Computed values

crystal, space group, method, result
CoVO₄, Cmcm, DFT (r2SCAN), heat of formation -1.98 eV per atom
Y₄Mg₃Si₂ (001) surface, P2/m, DFT (r2SCAN), work function Φ 3.48 eV
Ti₄Ge₃Si, P2₁/m, DFT (r2SCAN), G-modulus 85 GPa; Young's modulus 212 GPa
LuPt₂In, P6₃/mmc, DFT (r2SCAN), atomic volume 19.6 Å³ per atom
WTcIr₂, P4/mmm, DFT (r2SCAN), atomic volume 14.5 Å³ per atom
Mo₂N₃, Cm, DFT (r2SCAN), atomic volume 10.8 Å³ per atom
Lu₂Y₂C₃ (100) surface, I2₁3, r²SCAN+rVV10, VBM depth below vacuum (semi-local functional) 3.18 eV; semilocal electron affinity χ = E_vac − EC 2.42 eV
Rb₃HoO₃, C2/m, DFT (r2SCAN), hole polaron level depth (ε_pol − E_VBM) 1.32 eV; hole self-trapping energy 0.55 eV
SnP₄O₁₁, C2/m, r²SCAN+rVV10, atomic volume 14.1 Å³ per atom
ScZrAsP, P4/nmm, r²SCAN+rVV10, K0 117 GPa
thulium aluminum garnet, Pm, DFT (r2SCAN), K0 192 GPa
MgHg₂Cd₂Te₅, I4̄m2, hybrid DFT (HSE06), calculated direct band gap 1.05 eV; calculated fundamental gap including spin–orbit effects 0.76 eV
Cs2Ba4NiZn4Si29, I-4, DFT (r2SCAN), atomic volume 21.4 Å³ per atom
Ti₂MoTc₂Co, P3̄m1, DFT (r2SCAN), average energy of a set of vacancies 2.43 eV
Hf₃Pt₃CuInSn₂ (021) surface, Imm2, DFT (r2SCAN), surface energy 1.81 J/m²
Mn₉Pd₁₀Ge₈ (112̄0) surface, R3, DFT (r2SCAN), surface energy 1.30 J/m²